At the r²SCAN+D3(BJ)-ATM level, Ba2LaTaO6 (R-3) (-3% biaxial strain in the (0001) plane, other dimensions held) shows a wavenumber of the lowest-lying optical phonon at the Brillouin zone centre (negative if imaginary) of -63.83 cm^-1, a mean high-frequency relative permittivity of 4.364, a directionally averaged long-wavelength refractive index of 2.089 and a signed birefringence (n<sub>ε</sub> − n<sub>ω</sub>) of -0.028. At the PBEsol level, Hf<sub>4</sub>PdCu (P4/mmm) shows a bulk resistivity at room temperature of 25.4 μΩ-cm. At the PBEsol+U+SOC level, VInSbF<sub>6</sub> (P3) (under biaxial strain of +2% in the (0001) plane) shows a net magnetization of 0.33 μ_B/atom. At the r²SCAN level, NiPtAl<sub>2</sub> (Fm-3m) (using the NiCuAl<sub>2</sub> cell parameters) shows a net magnetization of 0.00 μ_B/atom.